{"compound": "Ba2AuP", "space_group": "Fm-3m", "system": "temperature: 600, bands: hse06, carriers: holes, doping: 19", "method": "derived from AMSET without the carriers' screening of phonons (r²SCAN's bands fitted to HSE06's, with spin-orbit coupling), and from the phonons' Boltzmann equation (r²SCAN+rVV10)", "p-type zT_max at 600 K with κ_lat extrapolated from 300 K": 1.81}